α-Al2O3, pair made of a carbon-on-oxygen substitution and a silicon-on-aluminum substitution, charge 0, spin 1/2, about C1 symmetry, nucleus: Al with 5 O at 1.88 to 2.02 Å and 1 C at 1.92 Å, 1.92 Å from the atom with the most spin by DD-PBE0 on HSE06 geometries => quadrupole coupling constant C_Q(²⁷Al) -13.3 MHz, N↑ − N↓ in the atom's Voronoi cell 0.013 electrons
wurtzite AlN [P6_3mc], pair made of a zinc-on-aluminum substitution and interstitial hydrogen, charge -1, spin 1/2, about Cs symmetry, nucleus: Al with 4 N at 1.84 to 1.91 Å, 3.9 Å from the atom with the most spin, mean of 2 alike by HSE (remark: this charge is never the stable one) => quadrupole coupling constant C_Q(²⁷Al) -3.95 MHz, η_EFG 0.46, N↑ − N↓ in the atom's Voronoi cell 0.014 electrons, spin-up minus spin-down s occupation in the atom's PAW sphere 0.004 electrons, PAW-sphere p spin population of the atom 0.008 electrons, d-orbital spin population in the atom's PAW sphere 0.002 electrons